We ran r2SCAN+U shifted to the HSE06 gap on KFe(SeO4)2 [R-3] and found that its onset of direct absorption at 1 per μm is 4.01 eV, its calculated onset above band gap is 0.07 eV, its onset of direct absorption at 10 per μm is 4.29 eV, its direct absorption at 589 nm is 0.00 per μm and its efficiency of an ideal solar cell 0.5 μm thick by direct absorption is 0.0 %.

When La3Al2Si4 [C2/m] is calculated with r2SCAN meta-GGA, the bulk modulus is 81 GPa.

We ran r2SCAN meta-GGA on BaIrGe2 [Cmcm] and found that its states at Fermi level with spin-orbit coupling is 0.41 per eV per atom.

We ran r2SCAN+rVV10 on RbAuBr3 [C2/m] and found that its hole mass (along b) is 0.18 m_e, its hole mass (at 7° from c) is 0.33 m_e and its hole mass (at 7° from the normal to the bc plane) is 1.4 m_e.

We ran r2SCAN meta-GGA on Y4AlSn3 [Pmm2] and found that its interband ε2 (0.5 eV) is 30, its interband ε2 (0.75 eV) is 26, its interband ε2 (1 eV) is 18, its interband ε2 (1.25 eV) is 12, its interband ε2 (1.5 eV) is 12 and its interband ε2 (2 eV) is 14.

When Cs2Mg3SiAs4 [C222] is calculated with r2SCAN+rVV10, the bulk modulus is 28 GPa.

When AuAt [C2/m] is calculated with HSE06 hybrid DFT, the calculated least direct gap is 1.47 eV, the calculated band gap with spin-orbit coupling is 0.92 eV and the calculated least direct gap with spin-orbit coupling is 1.36 eV.

When BaMg8Al4 [I4/mmm] is calculated with r2SCAN meta-GGA, the elastic constant (C11) is 103 GPa, the elastic constant (C12) is 13.0 GPa, the elastic constant (C13) is 24.0 GPa, the elastic constant (C33) is 86.5 GPa, the elastic constant (C44) is 27.7 GPa and the elastic constant (C66) is 34.0 GPa.

When Lu2Ta2O7 [Fd-3m] is calculated with r2SCAN meta-GGA, the plasma frequency is 1.17 eV, the rms Fermi velocity is 2.66 ×10⁵ m/s and the resistivity times mean free path is 99.2 ×10⁻¹⁶ Ω m².

We ran r2SCAN+rVV10 on Na3Bi2MnSe6 [P-1] and found that its formation energy is -0.88 eV/atom.

When Ba3Ag4In4 [Immm] is calculated with r2SCAN meta-GGA, the electrons per atom (filled shells, In 5p) is 2.6 and the band centre from the Fermi level (filled shells, In 5p) is -1.84 eV.

When Rb2Pu2HfS6 [C2/m] is calculated with r2SCAN+rVV10, the energy above hull is 10 meV/atom, the cohesive energy is 5.03 eV/atom, the density is 5.39 g/cm³ and the formation energy with spin-orbit coupling is -1.906 eV/atom.

We ran r2SCAN+rVV10 on RbTl3Ce2S6 [C2/m] and found that its hole mass (along b) is 2.2 m_e, its hole mass (at 5° from c) is 2.6 m_e and its hole mass (at 5° from the normal to the bc plane) is 11 m_e.

We ran r2SCAN meta-GGA on La2YIn9 [P4/mmm] and found that its formation energy is -0.57 eV/atom.

When Ba3CdTc2O9 [P-3m1] is calculated with HSE06 hybrid DFT, the calculated least direct gap is 1.46 eV.

When NaInNpBr6 [P-31c] is calculated with r2SCAN+U, the field gradient Vzz (Na) is 0.109 ×10²¹ V/m², the field gradient's asymmetry (Na) is 0.00, the quadrupole coupling size (Na) is 0.273 MHz, the highest NQR line (Na) is 0.137 MHz, the field gradient Vzz (In) is -0.154 ×10²¹ V/m² and the field gradient's asymmetry (In) is 0.00.

We ran r2SCAN meta-GGA on Zr2Mo3Cr [R-3m] and found that its formation energy is -0.06 eV/atom.

When Rb3Be2PaO6 [P-3m1] is calculated with r2SCAN meta-GGA, the field gradient Vzz (O) is -2.30 ×10²¹ V/m², the field gradient's asymmetry (O) is 0.37, the quadrupole coupling size (O) is 1.42 MHz and the highest NQR line (O) is 0.416 MHz.

When K3AuTe [Cmcm] is calculated with r2SCAN+rVV10, the electrons per atom (filled shells, K 3p) is 6.0, the band centre from the valence band top (filled shells, K 3p) is -13.68 eV, the electrons per atom (filled shells, Au 5d) is 9.9, the band centre from the valence band top (filled shells, Au 5d) is -2.27 eV, the electrons per atom (filled shells, Te 5s) is 1.8 and the band centre from the valence band top (filled shells, Te 5s) is -8.95 eV.

We ran r2SCAN meta-GGA on La2Sc4Si3O2 [I4/mmm] and found that its field gradient Vzz (La) is 0.18 ×10²¹ V/m², its field gradient's asymmetry (La) is 0.00, its quadrupole coupling size (La) is 0.918 MHz, its highest NQR line (La) is 0.197 MHz, its field gradient Vzz (Sc) is -2.72 ×10²¹ V/m² and its field gradient's asymmetry (Sc) is 0.21.

When NH4(H2O2)F [Pnma] is calculated with r2SCAN+SOC, the r2SCAN gap with the coupling is 4.58 eV.

We ran r2SCAN meta-GGA on Zr3InN [P-1] and found that its nearest neighbours (Zr–N) is 2.24 Å and its nearest neighbours (Zr–In) is 2.92 Å.

We ran r2SCAN meta-GGA on Ca2Pt3Al [R-3m] and found that its interband ε2 (0.5 eV) is 43, its interband ε2 (0.75 eV) is 65, its interband ε2 (1 eV) is 46, its interband ε2 (1.25 eV) is 28, its interband ε2 (1.5 eV) is 29 and its interband ε2 (2 eV) is 19.

We ran r2SCAN+rVV10 on CsK2CaBr5 [Immm] and found that its volume is 37.6 Å³/atom.

We ran r2SCAN meta-GGA on Y4MgS7 [Cm] and found that its bulk modulus is 77 GPa.

We ran r2SCAN+rVV10 shifted to the HSE06 gap on C14H16CuN6S2 [Cmc2_1] and found that its refractive index at 589 nm (along a) is 1.88, its refractive index at 589 nm (along b) is 1.82 and its refractive index at 589 nm (along c) is 1.75.

When Y3Sc4 [C2/m] is calculated with r2SCAN meta-GGA, the mean Bader basin volume (Y) is 27.3 Å³ and the mean Bader basin volume (Sc) is 28.9 Å³.

When RaGdAgSe3 [Cmcm] is calculated with r2SCAN+rVV10, the energy above hull is 0.0 meV/atom, the cohesive energy is 4.65 eV/atom, the density is 7.22 g/cm³ and the formation energy with spin-orbit coupling is -1.771 eV/atom.

When GdTbO2Se [P3m1] is calculated with r2SCAN meta-GGA (remark: 4f levels left out), the energy above hull is 1 meV/atom, the density is 7.98 g/cm³ and the net moment without the 4f moments of Tb is 0.00 μB per formula unit.

When YZn3As3 [Pnma] is calculated with HSE06 hybrid DFT, the calculated least direct gap is 0.66 eV and the calculated band gap with spin-orbit coupling is 0.48 eV.

When Sr2ThZrN4 [P2/m] is calculated with r2SCAN meta-GGA, the volume is 16.4 Å³/atom.

We ran r2SCAN meta-GGA on Mg4Pd5Au4 [I4/m] and found that its absorption of a small sphere in water (400 to 700 nm) is 22 μm²/μm³ and its absorption of a small sphere in water (700 to 1350 nm) is 4.7 μm²/μm³.